DFT results

Compound; Symmetry; Case; Theory; Mean outward relaxation of the nearest neighbours around the defect [angstrom]; Maximum host-atom displacement Δr_max [angstrom]
SrCaBr4; R-3m; neutral Sr vacancy, 24-atom cell; DFT-PBE; 0.109; 0.130
AuCd; R-3m, #166; neutral vacant Au site (Va_{Au}), simulation box of 32 atoms; DFT-PBEsol; -0.045; 0.066